[r2SCAN meta-GGA] zinc-blende ZnSe (F-43m), interstitial Ca diffusion, charge state +2: migration barrier for 3D diffusion = 1.09 eV
[r2SCAN+rVV10] ZrVTe4 (C2/m): net moment μ_net of the free-standing layer = 1.48 μB per formula unit, monolayer thickness between outermost atomic centers = 3.62 Å, layer strain upon isolation from the bulk = -0.8 %, interlayer d-spacing of the bulk = 6.70 Å, minimum interatomic separation between neighbouring layers = 3.80 Å
[r2SCAN with HSE06 band edges] InVO4 (Cmcm), In vacancy, in the growth that favours it most: energy of formation for net charge +3 with the electron chemical potential at the VBM = 4.83 eV, energy of formation for net charge +2 with the electron chemical potential at the VBM = 4.12 eV, energy of formation for net charge 0 with the electron chemical potential at the VBM = 6.58 eV, energy of formation for net charge -1 with the electron chemical potential at the VBM = 7.95 eV, energy of formation for net charge -2 with the electron chemical potential at the VBM = 9.63 eV, energy of formation for net charge -3 with the electron chemical potential at the VBM = 11.63 eV
[r2SCAN+rVV10] Sr2CuAg (R3m): E_form = -0.1 eV per atom
[r2SCAN meta-GGA] (001) orthorhombic Ag2SO4 surface, terminated by 2 O, with Ag2S beneath, from the bulk band edges: VBM depth below vacuum = 6.2 eV
[HSE06 hybrid DFT] (11-1) Sr5Mn2N6 surface (C2/c), terminated by Sr (out of SrN), with N (out of SrN) and Sr beneath, from the bulk band edges: VBM depth below vacuum = 3.8 eV
[HSE06 hybrid DFT] Mg8B5N10I (Imma), C on N's site, site 16j at 0.14 0.12 0.1: (0/-) level relative to the valence band maximum = 2.01 eV, (0/-) level's depth below the conduction band minimum = 1.92 eV
[r2SCAN meta-GGA] (110) In2Ti2O7 surface (C2/m), O-terminated, with O and In beneath: out-of-plane displacement of outer oxygen atoms (positive away from the slab centre) = -0.03 Å